Simulation summary

With r2SCAN meta-GGA, we obtain for VW2Mn5B2 [#127] a NN Mn–B separation of 2.07 Å, a NN V–Mn separation of 2.42 Å and a NN W–B separation of 2.46 Å. Calculations on La3Mg3Ir2Au [P-62m] with r2SCAN meta-GGA yield a NN Mg–Au separation of 2.78 Å, a NN Mg–Ir separation of 2.95 Å and a NN La–Ir separation of 3.08 Å. With r2SCAN+rVV10, we obtain for AmOBr3 [#12] a NN Am–O separation of 2.16 Å and a NN Am–Br separation of 2.69 Å. With r2SCAN meta-GGA, we obtain for BiCu2O3 [#14] a NN Cu–O separation of 1.82 Å and a NN Bi–O separation of 2.28 Å. Calculations on SnBi2 [#12] with r2SCAN+rVV10 yield a shortest Bi–Bi bond length of 3.11 Å and a NN Sn–Bi separation of 3.11 Å. Calculations on K2CdZn2Te4 [#12] with r2SCAN+rVV10 yield a NN Zn–Te separation of 2.61 Å, a NN Cd–Te separation of 2.96 Å and a NN K–Te separation of 3.59 Å. Calculations on Ca15NiIr4O24 [#3] with r2SCAN+U yield a NN Ir–O separation of 1.98 Å, a NN Ni–O separation of 2.11 Å and a NN Ca–O separation of 2.29 Å. Calculations on CsRbSnSe3 [#12] with r2SCAN+rVV10 yield a NN Sn–Se separation of 2.47 Å, a NN Rb–Se separation of 3.34 Å and a NN Cs–Se separation of 3.62 Å. Calculations on ZnGa2Sn2 [#127] with r2SCAN meta-GGA yield a shortest Ga–Ga bond length of 2.49 Å, a NN Zn–Ga separation of 2.50 Å and a NN Ga–Sn separation of 2.84 Å. Calculations on Ba2Co2Ge2C [#2] with r2SCAN meta-GGA yield a NN Co–C separation of 1.72 Å, a NN Co–Ge separation of 2.31 Å and a NN Ba–C separation of 2.87 Å. With r2SCAN+rVV10, we obtain for TiTeSe [P21/m] a NN Ti–Se separation of 2.53 Å and a NN Ti–Te separation of 2.77 Å. Calculations on MgIr5Zn6 [#71] with r2SCAN meta-GGA yield a NN Ir–Zn separation of 2.55 Å and a NN Mg–Zn separation of 2.66 Å.